First-principles data

- Zn<sub>2</sub>Ag<sub>4</sub>CaSr<sub>5</sub> (space group C2/m, monoclinic), at 8 gigapascals: DFT (PBEsol) density of states within about 0.4 eV of the Fermi level 0.659 states/eV per atom
- Al<sub>2</sub>AuAgLa<sub>8</sub> (space group I4/mmm, tetragonal): DFT (PBEsol) density of states within about 0.4 eV of the Fermi level 1.010 states/eV per atom, shear modulus (Hill average) 18.33 GPa, Young's modulus (Hill average) 47.37 GPa, Poisson's ratio (Hill average) 0.292, longitudinal speed of sound in a polycrystal 2.935 km/s, transverse speed of sound in a polycrystal 1.590 km/s
- La6Te4SO (space group C2/m), at 8 GPa: DFT (PBEsol) density of states within about 0.4 eV of the Fermi level 0.521 states/eV per atom
- WSiO4 (space group I41md), on the lattice of RuWO4: vdW-DF-C09 density of states within about 0.4 eV of the Fermi level 0.595 states/eV per atom
- AuPd<sub>3</sub> (space group R-3m, rhombohedral): r2SCAN meta-GGA density of states within about 0.4 eV of the Fermi level 1.308 states/eV per atom, highest zone-centre vibration of the computed cell 198.9 cm⁻¹
- NiPtTi<sub>2</sub>Si<sub>2</sub> (space group Pmn2<sub>1</sub>, orthorhombic): r2SCAN meta-GGA (remark: doubtful: the average over energy may be far from the value at the Fermi level itself, and can even change the other way) density of states within about 0.4 eV of the Fermi level 0.421 states/eV per atom
- In<sub>2</sub>CuTi<sub>2</sub>Zr (space group I4/mmm, tetragonal): r2SCAN+SOC density of states within about 0.4 eV of the Fermi level 0.885 states/eV per atom
- Fe2As2O7 (space group C2/m): DFT (PBEsol) density of states within about 0.4 eV of the Fermi level 0.489 states/eV per atom, spin polarisation near the Fermi level -96.53 %, shear modulus (Hill average) 34.72 GPa, Young's modulus (Hill average) 95.86 GPa, largest spin moment on one atom 3.529 μB, Poisson's ratio (Hill average) 0.380
- Zr<sub>5</sub>TiN<sub>6</sub> (space group P4/mmm, tetragonal): r2SCAN meta-GGA density of states within about 0.4 eV of the Fermi level 0.355 states/eV per atom
- Ni<sub>2</sub>RuCo<sub>3</sub>Sc<sub>6</sub> (space group I4mm, tetragonal): DFT (PBEsol) density of states within about 0.4 eV of the Fermi level 0.533 states/eV per atom, spin polarisation near the Fermi level 5.22 %, shear modulus (Hill average) 58.72 GPa, Young's modulus (Hill average) 152.9 GPa, highest zone-centre vibration of the computed cell 308.4 cm⁻¹, largest spin moment on one atom 0.417 μB
- Mn3Pt (space group R-3m): HISS density of states within about 0.4 eV of the Fermi level 0.308 states/eV per atom, spin polarisation near the Fermi level -31.88 %, largest spin moment on one atom 3.906 μB [measured: Mn3Pt (phase not stated): ordered moment 3 μB (for Mn, triangular structure, neutron diffraction)]
- Sn<sub>2</sub>AgCu<sub>3</sub>Y<sub>4</sub> (space group Cm, monoclinic): GAM (remark: doubtful: it relaxed to a cell whose proportions differ from the given one's by over 8%) density of states within about 0.4 eV of the Fermi level 0.736 states/eV per atom, energy of mixing from Y2Cu2Sn and Y2Ag2Sn in the Cmmm structure 15.58 meV/atom
- Zn<sub>10</sub>AuPd (space group C2/m, monoclinic): HISS density of states within about 0.4 eV of the Fermi level 0.170 states/eV per atom
- Cu4AlGaS6 (space group Cm): HSE06 hybrid DFT density of states within about 0.4 eV of the Fermi level 0.392 states/eV per atom
- NiCoB (space group Fmmm, orthorhombic): r2SCAN+rVV10 density of states within about 0.4 eV of the Fermi level 0.769 states/eV per atom, spin polarisation near the Fermi level -48.13 %, largest spin moment on one atom 1.427 μB
- CuNi<sub>3</sub>Mn<sub>2</sub> (space group P4/mmm, tetragonal): DFT-LDA density of states within about 0.4 eV of the Fermi level 1.034 states/eV per atom, largest spin moment on one atom 2.393 μB
- ZnTa3B8 (space group P6/mmm): r2SCAN meta-GGA density of states within about 0.4 eV of the Fermi level 0.227 states/eV per atom
- Ga<sub>2</sub>CoRu (space group C2/m, monoclinic): r2SCAN+rVV10 density of states within about 0.4 eV of the Fermi level 0.538 states/eV per atom
- GaIn<sub>2</sub>BSb<sub>2</sub>P<sub>2</sub> (space group Pmm2, orthorhombic): DFT (PBEsol) density of states within about 0.4 eV of the Fermi level 0.160 states/eV per atom, highest zone-centre vibration of the computed cell 534.5 cm⁻¹, energy of mixing from In2GaBSb4 and In2GaBP4 in the Pmm2 structure 73.54 meV/atom
- KPrS2 (space group R-3m): DFT (PBEsol) density of states within about 0.4 eV of the Fermi level 1.375 states/eV per atom, spin polarisation near the Fermi level 99.98 %, largest spin moment on one atom 1.977 μB
- MoVP<sub>2</sub> (space group Pmc2<sub>1</sub>, orthorhombic), 2/2 superlattice: DFT (PBEsol) density of states within about 0.4 eV of the Fermi level 0.496 states/eV per atom, shear modulus (Hill average) 136.9 GPa, Young's modulus (Hill average) 337.9 GPa, Poisson's ratio (Hill average) 0.234, longitudinal speed of sound in a polycrystal 7.841 km/s, transverse speed of sound in a polycrystal 4.619 km/s
- TaCaO<sub>3</sub> (space group Imma, orthorhombic): r2SCAN+rVV10 density of states within about 0.4 eV of the Fermi level 0.320 states/eV per atom
- Pt3Au6Zn2Hg (space group Cmm2): HSE06 hybrid DFT density of states within about 0.4 eV of the Fermi level 0.245 states/eV per atom, energy of mixing from PtAu2Zn and PtAu2Hg in the P4mm structure 13.81 meV/atom
- SrCu2Ag3 (space group R3m): r2SCAN+SOC density of states within about 0.4 eV of the Fermi level 0.403 states/eV per atom
- WZrN<sub>2</sub> (space group P-6, hexagonal): optB86b-vdW density of states within about 0.4 eV of the Fermi level 0.177 states/eV per atom
- Mo<sub>2</sub>NbW<sub>6</sub>Ta<sub>3</sub> (space group Immm, orthorhombic): rVV10 density of states within about 0.4 eV of the Fermi level 0.492 states/eV per atom
- ZnCuLaMg (space group Imm2, orthorhombic): r2SCAN+SOC density of states within about 0.4 eV of the Fermi level 0.523 states/eV per atom
- CaZn2GaAl (space group C2): HSE06 hybrid DFT density of states within about 0.4 eV of the Fermi level 0.302 states/eV per atom
- fluorite-type cobalt disilicide: SOGGA density of states within about 0.4 eV of the Fermi level 0.319 states/eV per atom
- PbZr<sub>2</sub>O<sub>2</sub> (space group I4/mmm, tetragonal): r2SCAN meta-GGA density of states within about 0.4 eV of the Fermi level 0.433 states/eV per atom
- NiCo<sub>2</sub>Sc<sub>3</sub> (space group P4/mmm, tetragonal): HSE06 hybrid DFT density of states within about 0.4 eV of the Fermi level 0.300 states/eV per atom, spin polarisation near the Fermi level 51.48 %, largest spin moment on one atom 1.488 μB
- MnPt (space group Pmma): DFT (PBEsol) density of states within about 0.4 eV of the Fermi level 0.642 states/eV per atom, highest zone-centre vibration of the computed cell 244.0 cm⁻¹, largest spin moment on one atom 3.356 μB [measured: MnPt (P4/mmm): ordered moment 4.3 μB (for Mn, neutron diffraction)]